DFT results

Task: estimate the r2SCAN result for SnPd₂Li (Fm-3m).
Answer: calculated energy gap 0.00 eV

Q: What does PBE give for TaNbCN (Cm) (-1.2% uniaxial strain along [100])?
A: The calculated energy gap is 0.00 eV.

Task: estimate the r2SCAN result for AlMgSi (P4/nmm) (cell parameters taken from NaAlSi).
Answer: N(E) within ~0.2 eV of EF 0.361 states/eV per atom

Task: estimate the MACE-MPA-0 (machine-learned potential) result for Co₃PtSi₄ (Amm2).
Answer: E_form -0.45 eV atom⁻¹

Task: estimate the PBE result for β-silicon nitride (+6.75% [0001]/[11-20] shear strain).
Answer: average nearest-neighbor distance 1.743 Å, shortest Si–neighbor distance in the first coordination shell 1.741 Å and longest Si–neighbour distance in the first coordination sphere 1.756 Å

Task: estimate the PET-OMat-S (machine-learned potential) result for InGaN₂ (Pm).
Answer: E_form 0.16 eV atom⁻¹

Q: What does PET-OMAD-S (machine-learned potential) give for MoTa₂S₈ (Cmmm)?
A: The lowest zone-center optical phonon frequency (negative if imaginary) is 13.81 cm-1.

Task: estimate the PBE result for PdRuMn₆N₂ (P4/mmm) (remark: doubtful).
Answer: cell volume per atom 11.7 Å³ per atom

Q: What does LDA give for 1T-vanadium disulfide (cell parameters taken from TiS₂)?
A: The calculated energy gap is 0.00 eV.

Task: estimate the SevenNet-0 (machine-learned potential) result for NaMgPt4 (P-6).
Answer: E_form -0.38 eV atom⁻¹

Task: estimate the rSCAN result for NbTi₂ZrSi₈ (Pmm2).
Answer: E_form -0.53 eV atom⁻¹

Q: What does PBE give for orthorhombic sodium tantalate (Pnma) (ε_[001] = -2%, uniaxial) (remark: without LO-TO splitting)?
A: The ω_max(Γ) is 919 cm-1.